Formula & Symmetry & Functional & E_f [eV/atom] & expt. \\
\hline
MgZnTeSe & R3m & r²SCAN+rVV10 & -0.97 & - \\
olivine-type Ca2GeS4 & - & r²SCAN+rVV10 & -1.61 & - \\
trigonal GeSb2 & P-3m1 & r²SCAN+rVV10 & 0.14 & - \\
orthorhombic Cu2Ge2AsP3 & Pmn2_1 & r2SCAN & -0.07 & - \\
monoclinic NbTe3Br & C2/c & r²SCAN+rVV10 & -0.52 & - \\
cubic Mg4HfN4 & P-43m & r2SCAN & -0.93 & - \\
KFeSiO4 & P21 & r²SCAN+U+rVV10 & -2.41 & - \\
orthorhombic YPdSi2 & Cmcm & r²SCAN+rVV10 & -0.88 & - \\
monoclinic TaO2 & C2/m & r²SCAN+rVV10 & -2.91 & - \\
rhombohedral SnGe2N4 & R-3m & r2SCAN & -0.02 & - \\
rhombohedral BiInSe2 & R-3m & r2SCAN & -0.43 & - \\
tetragonal CuBe2BS4 & I-4 & HSE06 & -0.79 & - \\
monoclinic TiTaO4 & C2 & r²SCAN+U & -3.19 & - \\
LiBeAs & P4/nmm & r2SCAN & -0.58 & - \\
monoclinic AcBi2 & C2/m & r²SCAN+rVV10 & -0.86 & - \\
rhombohedral AgRhS2 & R-3m & HSE06 & -0.56 & - \\
NbV3O10 & P4 & r²SCAN+U & -2.47 & - \\
monoclinic Sr2Bi2ZnTi3O12 & C2 & r2SCAN & -2.70 & - \\
cubic Ac3O4 & I-43d & r²SCAN+rVV10 & -3.24 & - \\
orthorhombic BaThTe3 & Pnma & r²SCANh & -1.79 & - \\
BaInO & Pbcm & r2SCAN & -1.79 & - \\
monoclinic RbMn4O8 & C2/m & r2SCAN & -2.05 & - \\
monoclinic Cs2SrGeO4 & P2_1/m & r2SCAN & -2.21 & - \\
hexagonal Na3P & P6_3/mmc & r²SCANh & -0.47 & formation enthalpy -32 kcal/mol (Na3As type) \\